Calculated properties

HSE predicts that zinc-blende MnTe has a calculated band gap of 2.79 eV. Experimentally, MnTe (zincblende, F-43m) has a band gap of 3.2 eV (film, metastable, MBE-grown).

r²SCAN predicts that MoCr3Co2S8 in R-3m has a calculated band gap of 0.24 eV.

HSE predicts that Cu2S in Cmcm has a calculated band gap of 0.60 eV. Experimentally, Cu2S (chalcocite, orthorhombic) has a band gap of 1.2 eV (direct).

r2SCAN+rVV10 predicts that Sr2PI in R-3m has a calculated band gap of 1.83 eV.

r2SCAN+U predicts that Co2O5P in P-1 has a calculated band gap of 0.68 eV.

HSE predicts that TiHgTl2Se4 in P2/m has a calculated band gap of 0.00 eV.

TASK gives Zn3LuCsTe5 in R3m a calculated band gap of 2.33 eV.

r²SCAN predicts that LaCN2F in P21/m has a calculated band gap of 3.38 eV.